Computed values

crystal; space group; theory; ΔE to next VB (same spin) [eV]
Na2MnAlS4; I-4, #82; DFT (r2SCAN); 0.07